Task: estimate the harmonic transition-state theory on RPBE//rev-vdW-DF2 result for CH4* → CH3* + H* on Ru(0001) (remark: the reactant is unbound in this method, so this means little).
Answer: log10 of the rate constant of the forward reaction in s⁻¹ at 200 °C 2.2, log10 of the rate constant of the forward reaction in s⁻¹ at 300 °C 3.8 and log10 of the rate constant of the forward reaction in s⁻¹ at 400 °C 4.9